Calculated properties

We ran PBEsol on Pb2Zn3S2Se3 (R3m) and found that its computed bandgap energy is 0.31 eV. When Tl2KRbBrCl3 (Pm) is calculated with PBEsol, the lowest zone-center optical phonon frequency (negative if imaginary) is 26.69 cm-1, the average high-frequency dielectric constant is 3.312 and the long-wavelength index of refraction (isotropic average) is 1.820. We ran r2SCAN on Ga3AlMg2O8 (R-3m) ([11-20]–[1-100] shear strain: +1.5%) (remark: without LO-TO splitting) and found that its maximum zone-center phonon frequency (no LO-TO splitting) is 718 cm-1. We ran SCAN+rVV10 on NbAuF6 (Fm-3m) and found that its formation energy is -2.52 eV per atom. We ran r2SCAN on In5NP2As2 (R3m) (-2.4% (0001) biaxial strain) and found that its lowest zone-center optical phonon frequency (negative if imaginary) is 31.92 cm-1. We ran PBEsol on ordered InP0.8As0.2 (I-4) and found that its transverse sound velocity vt of the polycrystalline aggregate is 2.507 km s⁻¹ and its elastic-constant Debye temperature TD is 281.4 K. When ordered Ga0.375Al0.625Sb (R3m) is calculated with HSE06, the computed bandgap energy is 1.12 eV. We ran r2SCAN+rVV10 on PbK2Cl6 (P-3m1) and found that its computed direct gap Eg,dir is 1.361 eV.